Ge$_{3}$SiO$_{8}$ (R$\bar{3}$, no. 148), point defect Sb$_{\mathrm{Ge}}$, sublattice concentration 1/6 by r²SCAN (remark: doubtful) => ΔE$_{sub}$ 2.1 eV
W$_{2}$GeSi$_{3}$ (Cmmm, no. 65), point defect Nb$_{\mathrm{W}}$ (next to 10 Si), sublattice concentration 1/8 by PET-MAD-S 1.6 (machine-learned potential) => ΔE$_{sub}$ -0.5 eV
YTaO$_{4}$ (P2$_{1}$, no. 4), point defect N$_{\mathrm{O}}$ (site 2 of 4), sublattice concentration 1/16 by MACE-MPA-0+D3(BJ) (machine-learned potential) => ΔE$_{sub}$ 4.3 eV
B1 ZrN, point defect B$_{\mathrm{N}}$, sublattice concentration 1/16 by MACE-MPA-0 (machine-learned potential) => ΔE$_{sub}$ 1.5 eV
VMoB$_{4}$ (Pmmm, no. 47), point defect Nb$_{\mathrm{V}}$, sublattice concentration 1/4 by GGA-PBE (remark: doubtful: it includes the strain energy of another functional's geometry) => ΔE$_{sub}$ 0.2 eV
In3GaAl2N6 (P1), P substituting for N (site 2 of 6), 1 in 12 by SCAN (remark: doubtful: it includes the strain energy of another functional's geometry) => ΔE$_{sub}$ 2.6 eV
Sn2SbCl (R-3m), Br substituting for Cl, 1 in 7 by MACE-MPA-0 (machine-learned potential) => ΔE$_{sub}$ 0.2 eV
ZrNbO4 (P-4m2), In substituting for Zr, 1 in 4 by PET-OMat-S (machine-learned potential) => ΔE$_{sub}$ 4.3 eV
PdPtSTe (R3m, no. 160), point defect Sb$_{\mathrm{S}}$, sublattice concentration 1/7 by PET-MAD-S 1.6 (machine-learned potential) (remark: doubtful: it includes the strain energy of another functional's geometry) => ΔE$_{sub}$ -0.2 eV
Ge3Si3N8 (Cc), Al substituting for Ge (site 1 of 3), 1 in 6 by GGA-PBE => ΔE$_{sub}$ -1.2 eV
Sn$_{2}$S$_{3}$Te (Ima2, no. 46), point defect In$_{\mathrm{Sn}}$ (next to 4 S and 2 Te), sublattice concentration 1/8 by SevenNet-0+D3(BJ) (machine-learned potential) => ΔE$_{sub}$ -0.2 eV
GeSi$_{3}$ (P$\bar{4}$m2, no. 115), point defect Co$_{\mathrm{Si}}$ (next to 4 Si), sublattice concentration 1/24 by r²SCAN => ΔE$_{sub}$ 1.9 eV
HfTi3Si4 (Pm), Ta substituting for Hf, 1 in 4 by AM05 (remark: doubtful: it includes the strain energy of another functional's geometry) => ΔE$_{sub}$ 0.6 eV
CsCl-type LaZn, point defect Li$_{\mathrm{Zn}}$, sublattice concentration 1/16 by r²SCAN (remark: doubtful: it includes the strain energy of another functional's geometry) => ΔE$_{sub}$ 0.7 eV
Heusler TiCo$_{2}$Sn, point defect Pd$_{\mathrm{Co}}$, sublattice concentration 1/16 by GGA-PBEsol => ΔE$_{sub}$ 0.1 eV
GaAl (R-3m), In substituting for Al, 1 in 16 by GGA-PBE (remark: doubtful) => ΔE$_{sub}$ 0.4 eV
BaSrTiZrO$_{6}$ (F$\bar{4}$3m, no. 216), point defect Bi$_{\mathrm{Ti}}$, sublattice concentration 1/4 by GGA-PBE (remark: doubtful: it includes the strain energy of another functional's geometry) => ΔE$_{sub}$ 8.0 eV
SnBiSbTe$_{4}$ (R3m, no. 160), point defect Ge$_{\mathrm{Bi}}$, sublattice concentration 1/4 by rev-vdW-DF2 => ΔE$_{sub}$ 0.4 eV
BaCd$_{11}$ (I4$_{1}$/amd, no. 141), point defect Hg$_{\mathrm{Cd}}$ (site 2 of 3), sublattice concentration 1/22 by vdW-DF-cx (remark: doubtful: it includes the strain energy of another functional's geometry) => ΔE$_{sub}$ 0.0 eV
SnSb$_{2}$Te$_{4}$, point defect Bi$_{\mathrm{Sn}}$ in a sheet, biaxially strained in plane by +1%, doped at 1 in 4 by PBE+D3(BJ) (remark: doubtful: it includes the strain energy of another functional's geometry) => ΔE$_{sub}$ 0.8 eV
HfZrO$_{4}$ (Pmmn, no. 59), point defect Ta$_{\mathrm{Zr}}$, sublattice concentration 1/8 by MACE-MPA-0+D3(BJ) (machine-learned potential) => ΔE$_{sub}$ 1.2 eV
Zr$_{2}$Ta$_{5}$C$_{7}$ (P$\bar{1}$, no. 2), point defect Hf$_{\mathrm{Ta}}$ (site 1 of 3), sublattice concentration 1/10 by GGA-PBE (remark: doubtful: it includes the strain energy of another functional's geometry) => ΔE$_{sub}$ -0.8 eV
parascandolaite (KMgF$_{3}$), point defect Bi$_{\mathrm{Mg}}$, sublattice concentration 1/7 by PET-OMat-S (machine-learned potential) => ΔE$_{sub}$ 6.6 eV
NbMo$_{3}$C$_{2}$N$_{2}$ (P3m1, no. 156), point defect B$_{\mathrm{C}}$ (next to 6 Mo), sublattice concentration 1/8 by r2SCAN+rVV10 => ΔE$_{sub}$ 0.3 eV
Al$_{4}$TeSe$_{2}$S (P3m1, no. 156), point defect P$_{\mathrm{Se}}$ (site 2 of 2), sublattice concentration 1/8 by PBE+D3(BJ) => ΔE$_{sub}$ 1.5 eV
low-pressure Mg$_{3}$BN$_{3}$, point defect Si$_{\mathrm{B}}$, sublattice concentration 1/8 by r²SCAN (remark: doubtful: it includes the strain energy of another functional's geometry) => ΔE$_{sub}$ 2.8 eV
B11 TiAu (P4/nmm), Zr substituting for Ti, 1 in 16 by r²SCAN (remark: doubtful: it includes the strain energy of another functional's geometry) => ΔE$_{sub}$ 0.0 eV
IrCoCu2Al4 (Cmm2), Ni substituting for Co, 1 in 4 by GGA-PBE => ΔE$_{sub}$ 0.2 eV
B2 IrAl (Pm-3m), Si substituting for Al, 1 in 16 by r²SCAN => ΔE$_{sub}$ 1.7 eV
Mo$_{3}$CoB$_{3}$ (Cmcm, no. 63), point defect Pd$_{\mathrm{Co}}$, sublattice concentration 1/6 by GGA-PBEsol => ΔE$_{sub}$ 1.3 eV
GaB3As3Sb (Pmm2, #25), Zn replacing B (site 2 of 3), 1 in 12 by PET-MAD-S 1.6 (machine-learned potential) => ΔE$_{sub}$ -0.2 eV
GaAlN$_{2}$ (P3m1, no. 156), point defect Pb$_{\mathrm{Ga}}$ (site 1 of 2), sublattice concentration 1/8 by GGA-PBE (remark: doubtful: it includes the strain energy of another functional's geometry) => ΔE$_{sub}$ 4.4 eV